First-principles data

Within PBEsol, Hg₂ZnSe₃ (P3m1) (pressurized to 8 GPa) is found to have a volume of 23.7 Å³ per atom.
Within HSE06, Ag₂HgGeTe₄ (I4̄2m) is found to have a volume of 32.4 Å³ per atom.
ZnAsS₃ (C2/m) ((001)-plane biaxial strain: +0.5%) was studied in PET-MAD-S 1.6+D3(BJ) (machine-learned potential), where its volume equals 20.8 Å³ per atom.
CaP₂N₄ (Cc) was studied in PET-OMat-S (machine-learned potential), where its volume equals 12.0 Å³ per atom.
Mg₃HgS₄ (P4̄3m) was studied in r²SCAN, where its volume equals 23.4 Å³ per atom.
WAl (P6₃/mmc) was studied in SCAN, where its volume equals 15.1 Å³ per atom.
Ca₂HfZrSb₄ (P2/m) was studied in MS-PBEl, where its volume equals 28.3 Å³ per atom.
Within HSE06, MoSi2-type Au₂Al ((001)-plane biaxial strain: +0.5%) is found to have a volume of 16.5 Å³ per atom.